1. Cd4HgSeTe4 in R3m, No. 160: TASK calculated direct gap Eg,dir 0.928 eV
2. Ta2V4CN2 in C2, No. 5, fixed Ta2Nb4CN2 cell: AM05 calculated electronic band gap 0.00 eV
3. CdPb5Se6 in C2/m, No. 12: mBEEF calculated direct gap Eg,dir 1.183 eV
4. CaP4 in P21/c: PBEsol bulk modulus K 51 GPa